{"compound": "MoOCl4 adsorbed on Mo/Si-terminated tetragonal MoSi2(110)", "method": "rev-vdW-DF2", "d(Mo–O) in the adsorbate [Å]": 1.83}